Simulation summary

amorphous In-Ga-Zn oxide (In:Ga:Zn = 5:1:3), H atom (neighbours Zn at 1.64 Å (which has 3 O), Zn at 1.73 Å (4 O); nearest O at 2.61 and 2.74 Å) at an O vacancy holding one H (charge -1; as H on metal; the missing O was bonded to 2 In and 2 Zn; nearest metals In at 1.6 Å, In at 2.0 Å, Zn at 2.1 Å, Zn at 3.2 Å and Zn at 3.5 Å)
functional: HSE06 on r²SCAN geometries
remark: such values missed their lab check, which had only other elements; a learned potential made the glass; metals trap two of the electrons, and in HSE06 such forms are almost never as stable as charge +1
C_Q (e²qQ/h) of ²H: 0.068 MHz
η$_{Q}$: 0.37

PtF* + H* -> Pt* + HF* on platinum(111)
functional: harmonic transition-state theory on optB88-vdW//rev-vdW-DF2
remark: the same calculation in rev-vdW-DF2 missed its lab check on barriers; the saddle is only one stage's, and another may be higher; DFT didn't follow the whole path
log10 of the forward reaction rate per site in s⁻¹ at unit coverages and 200 °C: 7.4
log10 of the forward reaction rate per site in s⁻¹ at unit coverages and 300 °C: 8.2
log10 of the forward reaction rate per site in s⁻¹ at unit coverages and 400 °C: 8.8
log10 of the reverse reaction rate per site in s⁻¹ at unit coverages and 300 °C: 10.5

WSi$_{2}$ (space group I4/mmm, No. 139), $\mathrm{H_{i}}$ diffusion, (001) in-plane diffusion, highest-lying saddle configuration, hydrogen neighboured by 2 Si and 1 W
functional: r2SCAN
lower vibrational energy ħω of H perpendicular to the migration path (host atoms fixed): 204 meV
upper local-mode energy ħω_⊥ of hydrogen transverse to the path (frozen host): 232 meV

self-trapped holes (a peroxide at charge +2) in amorphous Ga-Zn oxide (Ga:Zn = 1:5), within a few angstroms of a valence-band-edge oxygen atom, originally with zinc neighbors at 1.90, 1.98, 1.98 and 2.01 Å
functional: r2SCAN
remark: a learned potential made the glass; not checked against measurements, and a related check on crystals missed; one site in one model; the holes would rather be in the valence band
transition level ε(2+/0) measured down from the CBM: 1.46 eV
transition level ε(2+/0) measured from the VBM: -0.11 eV

V_N near the interface of coherently strained Al$_{0.25}$Ga$_{0.75}$N on GaN(0001), 6.2 Å into the GaN from interface 2, the N face, (000-1), of GaN against Al0.25Ga0.75N, total charge +2, reaction: H in the N vacancy → the vacancy + H on a nearby anion
functional: HSE06 + transition-state theory with a kT/h prefactor
remark: one path at one site in one model; not checked against measurements
log10(k$_{forward}$ [s⁻¹]), ZPE included, at 125 °C: -17.6
log10(k$_{forward}$ [s⁻¹]), ZPE included, at 400 °C: -4.9

α-cristobalite SiO2(101) with 4.9 single silanols per nm², reaction O-VOCl2* + H → O-VOCl* + HCl (ligand's removal by a hydrogen atom; following O-H* + VOCl3 → O-VOCl2* + HCl; the grafted V is bonded to one O of the surface), 1.63 nm² cell
functional: r²SCAN+rVV10
remark: not checked against measurements
E$_{ads}$ of the unreacted molecule (negative = bound): -0.04 eV
reaction energy from separated reactants to separated products: -1.41 eV
energy of the adsorbed products relative to the separated reactants, before desorption: -1.80 eV
desorption energy of the volatile product: 0.39 eV

gaseous SiF2(NH3), name: amminedifluorosilicon
functional: binary-encounter-Bethe (BEB) theory on G0W0 levels//ωB97X-D3(BJ)
remark: not checked against measurements
⟨σ$_{ion}$ v⟩ for Maxwellian electrons at kT_e = 2 eV: 2.9e-16 m³/s
⟨σ$_{ion}$ v⟩ for Maxwellian electrons at kT_e = 3 eV: 1.9e-15 m³/s
⟨σ$_{ion}$ v⟩ for Maxwellian electrons at kT_e = 5 eV: 1.1e-14 m³/s
⟨σ$_{ion}$ v⟩ for Maxwellian electrons at kT_e = 10 eV: 5.4e-14 m³/s

pristine (11-20) facet of AlN, reaction AsH3(g) → AsH2* + H* (dissociative adsorption; AsH2 goes to the Al atom and H to the N atom) at two bonded surface atoms (bare Al and bare N), A$_{cell}$ = 1.07 nm²
functional: r²SCAN+rVV10
zero-point correction to the barrier height measured from the adsorbed reactants: -0.11 eV
ΔZPE‡ relative to the separated reactants: -0.04 eV
zero-point vibrational energy (ZPVE) correction to the adsorption energy prior to reaction: 0.07 eV
ZPE(product) − ZPE(separated reactants): 0.12 eV

6-atom bismuth nucleus on the surface of monolayer WS$_{2}$, lowest-energy geometry found, no chemical reaction with the support
functional: HSE06+D3(BJ)//r²SCAN+rVV10
remark: the same calculation in r2SCAN+rVV10 missed its lab check
E$_{b}$/n relative to isolated adatoms (positive = attractive): 1.85 eV
cluster binding energy per atom with respect to atoms in vacuum (> 0 if bound): 2.37 eV
E_4 + E_2 − E$_{N}$ (adsorbed clusters, N the total number of atoms): 1.47 eV

Ti$_{2}$N (space group P4$_{2}$/mnm, No. 136), Rh diffusion by exchange with a vacancy, substituting for Ti, as a complex with a vacant Ti site
functional: PBEsol on r²SCAN geometries
remark: not checked against measurements
binding energy of the solute–vacancy pair (positive values mean binding): 0.55 eV

amorphous In-Ga-O with In:Ga = 2:1, O atom (bonded to 4 In; 3.43 Å from the defect) at an O vacancy (charge 0; the missing O was bonded to 4 In; nearest metals In at 1.8 Å, In at 1.9 Å, In at 2.4 Å, In at 2.5 Å and Ga at 3.5 Å)
functional: HSE06 on r²SCAN geometries
remark: such values missed their lab check; a learned potential made the glass
C_Q(¹⁷O): 3.14 MHz

reaction SiH4* + Cl* → SiH3* + HCl* on Si-terminated PtSi(011) (axes b < a < c) precovered with 6.3 Cl per nm², slab cell with a surface area of 1.58 nm²
functional: rev-vdW-DF2
remark: this method missed its lab check on clean surfaces' barriers; only an estimate, as no saddle converged
change in apparent activation energy relative to the clean surface, both measured from the gas phase: 0.72 eV

Al–N(CH$_{3}$)$_{2}$ bond cleavage in Al(N(CH$_{3}$)$_{2}$)* to give Al* + N(CH$_{3}$)$_{2}$* on the Al-terminated (10-11) surface of Ni$_{2}$Al$_{3}$
functional: optB88-vdW//rev-vdW-DF2
remark: the same calculation in rev-vdW-DF2 missed its lab check
energy barrier for the surface reaction from the adsorbed initial state: 0.71 eV

Si$_{3}$H$_{8}$* → SiH$_{3}$SiH$_{2}$SiH$_{2}$* + H* over Ni-terminated δ-Ni$_{2}$Si(100) (axes b < a < c) in the presence of 13.4 Si per nm², slab cell with a surface area of 1.05 nm²
functional: RPBE//rev-vdW-DF2
remark: the surface itself rearranges
transition-state energy relative to the separately adsorbed products: 2.03 eV
energy of the activated complex relative to the reactant in the gas phase: 0.98 eV

alpha-Al$_{2}$O$_{3}$, $\mathrm{C_{O}}$, spin state with total moment 1 μB for defect charge -1 and 0 μB for defect charge -2, metastable form of the defect at charge -2
functional: HISS
remark: this method missed its lab check
transition level ε(-/2-) measured from the VBM: 6.35 eV
transition level ε(-/2-) measured down from the CBM: 3.10 eV

first intermediate in the aqueous cleavage of the Si-Si bond of Si(OH)3-Si(SiH3)(GeH3)2 (a cluster model of SiGe) by F⁻, 3 further explicit waters, etchant at 1 mol/L, associative path; at this point: adduct
functional: ωB97M-V/SMD//B3LYP-D4
Wiberg bond order (WBO) of the silicon–silicon bond to the leaving group: 0.82
IAO charge on the central Si atom: 1.60 e
leaving Si atom charge (IAO): -0.18 e
WBI of the newly formed Si–F bond: 0.40

a single Na adatom on Cu(110)
functional: transition-state theory on r²SCAN+rVV10
remark: this method missed its lab check on barriers; the prefactor is assumed, and may be tenfold off
single-path rate of place exchange between adatom and surface atom at 25 °C: 0.085 s⁻¹
single-path rate of place exchange between adatom and surface atom at 100 °C: 39 s⁻¹
single-path rate of place exchange between adatom and surface atom at 250 °C: 43000 s⁻¹
single-path rate of place exchange between adatom and surface atom at 400 °C: 2.1e+06 s⁻¹

HfSi$_{2}$ (space group Cmcm, No. 63), isolated [100] wire in vacuum, 0.92 nm in diameter,, modeled as a periodic Hf$_{5}$Si$_{10}$ cell of 15 atoms
functional: PBEsol on rescaled r²SCAN geometries
remark: not checked against measurements; partly reconstructed from the ideal cut
per-atom excess energy E$_{exc}$ vs. bulk (0 K): 0.880 eV per atom
excess energy normalized by the nominal surface area at 0 K: 2.03 J/m²

bare Ge(111), with adatoms and rest atoms (2×2), recoil ejection of Ge from the surface, Ge at the very top of the surface launched straight out along the normal, 4×Ge-Ge bonds, A = 1.66 nm², T = 0 K
functional: RPBE on r²SCAN geometries
remark: the same calculation in r2SCAN missed its lab check on differences between elements' cohesive energies
energy required to fully detach neutral Ge without re-optimisation of any atomic positions: 4.40 eV

amorphous In-Zn-O with In:Zn = 1:1, O atom (bonded to 3 In and 1 Zn; 3.04 Å from the defect) at an O vacancy holding two H (charge 0; as two H on metals; the missing O was bonded to 2 In and 2 Zn; nearest metals Zn at 2.0 Å, In at 2.1 Å, Zn at 2.5 Å, In at 2.7 Å and In at 3.4 Å)
functional: r2SCAN
remark: not checked against measurements; a learned potential made the glass; the structure isn't a minimum in HSE06; with the core hole its sign may differ
initial-state O 1s core-level binding energy shift relative to the O average in the defect-free film: 0.07 eV
initial-state chemical shift of the O 1s XPS binding energy from the same atom's defect-free value: 0.00 eV

amorphous HfO2 on amorphous In3GaZn2O8, In atom (bonded to 5 O at 2.05 to 2.32 Å and 1 H at 2.13 Å; bonded to the added H; 3.3 Å into the amorphous In3GaZn2O8 from the interface) at an O vacancy with added 2 H (charge +2; 1.3 Å into the amorphous In3GaZn2O8 from the interface) in a stack
functional: PBEsol ΔSCF on HSE06 geometries
remark: atoms' shifts narrowly missed their lab check; one small model of the interface
In 3d chemical shift from the average binding energy in the bulk-like region of the amorphous In$_{3}$GaZn$_{2}$O$_{8}$ in the absence of the defect: 0.48 eV
initial-state In 3d CLS vs. the mean line of the defect-free a-In$_{3}$GaZn$_{2}$O$_{8}$ interior: 0.54 eV
core-hole relaxation contribution to the In 3d chemical shift vs. the defect-free a-In$_{3}$GaZn$_{2}$O$_{8}$ interior average: -0.06 eV

reaction Rh(EtCp)(chd)* → Rh(cyclo[CH2CHCHCHCHCH])(EtCp)* + H* on Rh(211) precovered with 7.9 O per nm², 1.78 nm² cell, chd: 1,3-cyclohexadiene
functional: harmonic transition-state theory on optB88-vdW//rev-vdW-DF2
remark: the same calculation in rev-vdW-DF2 missed its lab check on clean surfaces' barriers; the layer rearranges into a higher form than its reference, and a lower one may exist; may be too fast, as any rise to the separated fragments isn't counted
log10 of the reactive uptake coefficient at 300 °C, excluding site blocking by the layer: -3.7

ZrHfO$_{4}$ (space group Pc, No. 7), $\mathrm{Ti_{Hf}}$–$\mathrm{Y_{Hf}}$ center, polar orthorhombic phase, Hf and Zr in alternate (001) planes, charge 0, spin 1/2, about C1 symmetry, nucleus: Y with 7 O at 2.14 to 2.55 Å, part of the defect, 4.67 Å from the atom with the most spin
functional: r²SCAN on HSE06 geometries
remark: hardly checked against measurements for such a metal; a lower, rearranged state exists; the isotropic part lacks core polarization
⁸⁹Y isotropic hyperfine coupling constant: -1.36 MHz
⁸⁹Y dipolar hyperfine coupling constant T (A∥ = A$_{iso}$ + 2T): -1.03 MHz

TaBr$_{5}$···CH$_{3}$CH(CH$_{3}$)OH reactant complex on the gas-phase protonolysis pathway to Ta(CH$_{3}$CH(CH$_{3}$)O)Br$_{4}$ + HBr, singlet state
functional: ωB97X-D3(BJ)
H-Br bond distance (bond that forms during the reaction): 2.70 Å
H-Br Mayer bond order (bond formed by the reaction): 0.00